Calculations on In2 O3 (space group C2/m) with PBEsol yield an average In-site bond length (first coordination sphere) of 2.163 Å. Calculations on ScInO3 (space group Cm) with PBE yield an average In-site bond length (first coordination sphere) of 2.185 Å.